Simulation summary

crystal; system; theory; result
Sc(CH3)Br2···In(CH3)2Br product complex formed by gas-phase ligand exchange between ScBr3 and In(CH3)3; in the singlet electronic state; ωB97X-D3(BJ); "distance between the Sc and Br atoms whose bond is broken in the reaction 2.57 Å; Sc-Br Mayer bond order (bond broken by the reaction) 0.67; distance between the In and C atoms whose bond is broken in the reaction 5.29 Å; In-C Mayer bond order (bond broken by the reaction) 0.00; Sc–C distance (bond formed in the reaction) 2.13 Å; MBO(Sc–C) for the bond formed during the reaction 1.15"
reactant-side complex (gas-phase ligand exchange, ScBr3 + SiH2Cl2 → ScHBr2 + SiHBrCl2); in the singlet electronic state; ωB97X-D3(BJ); "distance between the Sc and Br atoms whose bond is broken in the reaction 2.44 Å; Sc-Br Mayer bond order (bond broken by the reaction) 0.99; distance between the Si and H atoms whose bond is broken in the reaction 1.47 Å; Si-H Mayer bond order (bond broken by the reaction) 0.94; Sc–H distance (bond formed in the reaction) 3.31 Å; MBO(Sc–H) for the bond formed during the reaction 0.00"